At the r²SCAN molecular dynamics level, the recoil ejection of H from the surface of initially bare α-quartz SiO2(0001), closed by siloxane bridges, then modified (added HCl: 3.5 per nm²) (kick along the outward normal to the H atom, which has 1 H-O bond to the surface and is outermost, 1.44 nm² cell at 0 K, one trajectory after a recoil of 5.906 eV) shows a sphere-integrated magnetic moment on the H after 1.73 fs of 0.00 μB, a sphere-integrated magnetic moment on the H after 4.29 fs of 0.24 μB, a sphere-integrated magnetic moment on the H after 9.49 fs of 0.35 μB, a sphere-integrated magnetic moment on the H after 16.7 fs of 0.38 μB and a sphere-integrated magnetic moment on the H after 23.25 fs of 0.38 μB.